DFT results

Within DFT-r2SCAN, Pt5Rh6Fe [Immm] is found to have a volume of 14.3 Å³ per atom.
Ga4Pt2YCa [Amm2] was studied in DFT-r2SCAN, where its states at Fermi level with spin-orbit coupling equals 0.40 per eV per atom.
Within DFT-r2SCAN, Ga6Sn [P4/nbm] is found to have a resistivity times mean free path along worst axis of 12.6 ×10⁻¹⁶ Ω m².
YPdAl4 [Cmcm] was studied in DFT-r2SCAN, where its electrons per atom (filled shells, Y 4d) equals 2.3, its band centre from the Fermi level (filled shells, Y 4d) equals -2.42 eV, its electrons per atom (filled shells, Pd 4d) equals 9.3, its band centre from the Fermi level (filled shells, Pd 4d) equals -4.61 eV, its electrons per atom (filled shells, Al 3p) equals 2.1 and its band centre from the Fermi level (filled shells, Al 3p) equals -3.44 eV.
Within DFT-r2SCAN, GaCd2NaF8 [Cmmm] is found to have a nearest neighbours (Ga–F) of 1.88 Å, a nearest neighbours (Na–F) of 2.14 Å and a nearest neighbours (Cd–F) of 2.18 Å.
InLi2SbS4 [P2/m] was studied in DFT-r2SCAN, where its volume equals 19.6 Å³ per atom.
OsBiCaO6 [P-31c] was studied in DFT-r2SCAN, where its Curie temperature equals 275 K, its mean field temperature equals 382 K, its Curie Weiss temperature equals 382 K and its magnon bandwidth equals 294 meV.
Ga2RhY8 [C2/m] was studied in DFT-r2SCAN, where its colour CIELAB (L*) equals 77, its colour CIELAB (a*) equals 0.00, its colour CIELAB (b*) equals 6 and its colour CIELAB (C*) equals 6.